DFT results

Within RPBE//r2SCAN+rVV10, the reaction Ga* + 3 F* + 3 HCl(g) → Ga vacancy + GaCl3(g) + 3 HF(g) at a top Ga atom (originally bonded to 5 F) on amorphous GaF3 (1.39 nm² cell) (remark: r2SCAN+rVV10 missed its lab check on which materials etch; one site of one small amorphous model) is found to have an overall reaction energy per atom removed of 0.60 eV.
the gas-phase protolysis Rh(acac)(cod) + HI → Rh(cod)I + Hacac (Hacac: acetylacetone (enol), acac: acetylacetonate, cod: 1,5-cyclooctadiene) was studied in transition-state theory with Eckart tunneling on r2SCAN-D4//ωB97X-D3(BJ) (remark: the same calculation in ωB97M-V missed its lab check on rates), where its log10 of the rate constant in cm³ molecule⁻¹ s⁻¹ (100 °C, high-pressure limit) equals -15.2, its log10 of the rate constant in cm³ molecule⁻¹ s⁻¹ (200 °C, high-pressure limit) equals -15.0, its log10 of the rate constant in cm³ molecule⁻¹ s⁻¹ (300 °C, high-pressure limit) equals -14.8 and its log10 of the rate constant in cm³ molecule⁻¹ s⁻¹ (400 °C, high-pressure limit) equals -14.7.
Acetic acid adsorbed on a-Al2O3 slab with 7.2 surface OH per nm² (1.11 nm² cell) was studied in optB88-vdW//r2SCAN+rVV10 (remark: not checked against measurements; includes a surface proton's move; one patch of a glass that a learned potential made; the slab has a lower form), where its molecular adsorption energy (negative if bound) equals -1.42 eV.
an isolated neutral Nb–In atom pair (lowest electronic state found, relative to the separate atoms) was studied in scalar-relativistic LDA (remark: not checked against measurements), where its interaction energy (2.4 Å apart) equals -2.045 eV.
Within r2SCAN+rVV10, a surface N atom (bonded to H and 2 Si; 0.2 Å below the surface's top heavy atom; one of 9 alike) of β-Si3N4(0001) with 6.0 Si-H and 6.0 NH per nm² is found to have a bond length N-H of 1.01 Å and a bond length N-Si of 1.72 Å.
Within r2SCAN meta-GGA, an excess Cu atom in non-crystalline Al2SiO5 (charge 0, mean over cells' lowest sites) (remark: not checked against measurements; a learned potential made the glass) is found to have a solution energy (against bulk Cu) of 2.75 eV and a solution energy (against a free Cu atom) of -1.15 eV.
Within harmonic transition-state theory on RPBE//rev-vdW-DF2, decomposition of adsorbed Al(CH3)2Cl to adsorbed Al(CH3)Cl and adsorbed CH3 on the Rh(111) surface (remark: it probably has a faster way to split) is found to have a log10 of the forward rate constant in s⁻¹ (200 °C) of 12.1, a log10 of the forward rate constant in s⁻¹ (300 °C) of 12.1, a log10 of the forward rate constant in s⁻¹ (400 °C) of 12.2, a log10 of the backward rate constant in s⁻¹ (300 °C, per site at unit coverages) of 9.2 and a log10 of the reaction probability per collision from the gas (300 °C) of -0.6.
C2H5* → CH3CH* + H* on the Si-terminated tetragonal MoSi2(112) surface was studied in harmonic transition-state theory on RPBE//rev-vdW-DF2 (remark: the barrier may be too low, as DFT didn't follow the whole path), where its log10 of the forward rate constant in s⁻¹ (200 °C) equals -4.6, its log10 of the forward rate constant in s⁻¹ (300 °C) equals -1.6, its log10 of the forward rate constant in s⁻¹ (400 °C) equals 0.5 and its log10 of the backward rate constant in s⁻¹ (300 °C, per site at unit coverages) equals 3.4.
gaseous SbOF3 (name: trifluorooxoantimony) was studied in ωB97M-V without VV10//ωB97X-D3(BJ) (remark: not checked against measurements), where its mean static electronic polarizability equals 5.93 Å³.
the ZnH + NiPr2 dissociation channel of the isolated ZnH(NiPr2) molecule was studied in ωB97M-V//ωB97X-D3(BJ) (remark: not checked against measurements), where its bond dissociation energy at 0 K equals 3.09 eV.
Within LC-ωPBE-D3(BJ)/SMD//B3LYP-D4 with no outer waters, the aqueous conversion of [Ru(HPO4)(H2O)5]⁺ (octahedral, doublet, ligand bound by 1 phosphoryl O, protonated at phosphoryl O) to [Ru(H2PO4)(OH)(H2O)4]⁺ (octahedral, doublet, ligand bound by 1 phosphoryl O, protonated at phosphoryl O ×2) (balanced by liquid water; ligand, in any protonation state: phosphate) (remark: not checked against measurements) is found to have a standard Gibbs energy change at 25 °C of -7.4 kJ/mol.
the elementary step N(CH3)2* + O* → CH3NCH2* + OH* on Ru(0001) was studied in rev-vdW-DF2, where its C-H distance in the transition state (breaking bond) equals 1.44 Å, its H-O distance in the transition state (forming bond) equals 1.24 Å, its magnitude of the transition state's imaginary frequency (rigid slab) equals 1322 cm-1, its net Bader charge on the adsorbate in the transition state equals -1.06 e and its zero-point correction to the forward barrier equals -0.13 eV.
the gas-phase reaction RhCp(cod) → RhCp + cod (cod: 1,5-cyclooctadiene) was studied in PBE0-D3(BJ), where its shortest Rh-C distance to the leaving ligand in the reactant equals 2.097 Å, its longest Rh-C distance to the leaving ligand in the reactant equals 2.111 Å, its total Wiberg-Mayer bond order to the leaving ligand equals 2.04, its Bader charge on the leaving ligand in the reactant equals -0.21 e and its electronic dissociation energy to unrelaxed fragments equals 498 kJ/mol.
Within rev-vdW-DF2//r2SCAN+rVV10, the reaction O-H* + Hf(NMe2)4 → O-Hf(NMe2)3* + HNMe2 (Hf(NMe2)4 = tetrakis(dimethylamido)hafnium) at a full inhibitor layer of acetic acid (bound by AcOH + OH* → C2H3O2* + H2O; 3.4 per nm²) on amorphous WO3 with an OH density of 4.1 nm⁻², as a model of native W oxide (1.46 nm² cell) (remark: not checked against measurements; from a constrained structure, not a true saddle; may be too low, as electrons probably enter the slab's coarsely sampled conduction band; one patch of a glass that a learned potential made; the true top may be higher) is found to have a transition-state energy (relative to the separated reactants) of -0.64 eV, an activation barrier (from the adsorbed state) of 0.74 eV and a shift of the transition-state energy by the inhibitor (inhibited less uninhibited surface, each at its best site) of 0.46 eV.
gaseous GaMe(PH3)⁻ (doublet, anion of: methyl(phosphine)gallium) was studied in ωB97X-D3(BJ) (remark: a structure keeps a stray imaginary mode; more diffuse functions might bind the anion more; the ion is at best metastable), where its zero-point energy equals 1.596 eV.
Randomly distributed substitutional B on Si sites in cubic CoSi2 [Fm-3m, #225] (5.8 per 100 lattice sites, or 9% of the Si sites, atoms at rest, averaged over directions) was studied in LDA + Kubo-Greenwood on PBEsol geometries (remark: not checked against measurements; many defects may have changed form on relaxing), where its residual resistivity equals 133 μΩ cm and its residual resistivity per defect concentration equals 23 μΩ cm per % of sites.
Within transition-state theory on optB88-vdW//r2SCAN+rVV10, tris(dimethylamino)silane adsorbed on a full inhibitor layer of butanethiol (bound by BuSH → C4H9* + S* + ½ H2; 2.7 per nm²), less one molecule per cell, on clean W(110) surface (1.48 nm² cell) (remark: not checked against measurements; with estimated vibrations) is found to have a Arrhenius activation energy of molecular desorption (250 °C) of 0.98 eV, a log10 of the rate constant of molecular desorption in s⁻¹ (150 °C) of 6.6, a log10 of the rate constant of molecular desorption in s⁻¹ (250 °C) of 8.9 and a log10 of the rate constant of molecular desorption in s⁻¹ (350 °C) of 10.4.
Within r2SCAN meta-GGA, Cu on Ga's site in zinc-blende GaAs [F-43m] (charge -2) is found to have a distance from Cu to As (the 4 nearest As) of 2.35 Å and a stretching force constant between Cu and As (the 4 nearest As) of 4.5 eV/Å².
Within transition-state theory on ωB97M-V//r2SCAN+rVV10, the reaction Si-H* + Hf(OMe)4 → Si-Hf(OMe)3* + MeOH (ligand exchange on a hydrogen-ended surface) on Si(100)-(2×1), with one H on each dimer atom (1.18 nm² cell) (remark: not checked against measurements; the products lie above the transition state) is found to have a log10 of the rate constant of crossing the barrier in s⁻¹ (from the adsorbed state, 100 °C) of -5.0, a log10 of the rate constant of crossing the barrier in s⁻¹ (from the adsorbed state, 200 °C) of -1.2, a log10 of the rate constant of crossing the barrier in s⁻¹ (from the adsorbed state, 300 °C) of 1.2 and a log10 of the rate constant of crossing the barrier in s⁻¹ (from the adsorbed state, 400 °C) of 3.0.
Within transition-state theory on RPBE//r2SCAN+rVV10, the etch step (*O)2Si(OH)2 + HF(g) → (*O)SiF(OH)2 + *OH (HF breaking the Si-O back bond) on α-quartz SiO2(0001) with 9.7 geminal silanols per nm² (1.44 nm² cell) (remark: r2SCAN+rVV10 missed its lab check on barriers) is found to have a log10 of the rate of crossing the barrier in s⁻¹ (from the gas at 1 Torr, per free site, 25 °C) of -22.4, a log10 of the rate of crossing the barrier in s⁻¹ (from the gas at 1 Torr, per free site, 250 °C) of -11.8, a log10 of the rate of crossing the barrier in s⁻¹ (from the gas at 1 Torr, per free site, 600 °C) of -6.1, a log10 of the rate constant of crossing the barrier in s⁻¹ (from the adsorbed state, 25 °C) of -16.3 and a log10 of the rate constant of crossing the barrier in s⁻¹ (from the adsorbed state, 250 °C) of -3.9.
CCHCHCHCC on Ir(211) was studied in r2SCAN+rVV10//rev-vdW-DF2 (remark: the same calculation in rev-vdW-DF2 missed its lab check), where its formation energy (against CH4(g) and H2(g)) equals 6.24 eV.
Within PBEsol + Boltzmann transport with a constant relaxation time, hexagonal Re7B3 [P63mc, #186] (r2SCAN structure) (remark: the same calculation in r2SCAN missed its lab check on Hall coefficients for a constant mean free path; a component's sign depends on the scattering that is assumed) is found to have an ordinary weak-field Hall coefficient at 295 K (negative if electron-like) (field along a) of -0.016 ×10⁻¹⁰ m³/C, an ordinary weak-field Hall coefficient at 295 K (negative if electron-like) (field along c) of -4.31 ×10⁻¹⁰ m³/C and an ordinary weak-field Hall coefficient at 295 K (negative if electron-like) (averaged over directions) of -1.45 ×10⁻¹⁰ m³/C.
Within RPBE//rev-vdW-DF2, scission of CH3NH2* into CH2NH2* and H* on Si-terminated MnP-type RhSi(011) (cell axes ordered b < a < c) is found to have an activation barrier from the adsorbed reactant of 1.69 eV and an energy of the transition state relative to the gas-phase reactant of 0.87 eV.
the gas-phase dissociative ionization e⁻ + Cu(acac)(PF3) → Cu(PF3) + acac⁺ (rearranged) + 2 e⁻ (acac: acetylacetonato) was studied in B2GP-PLYP-D3(BJ)//ωB97X-D3(BJ) (remark: not checked against measurements), where its thermochemical threshold energy at 0 K equals 13.09 eV.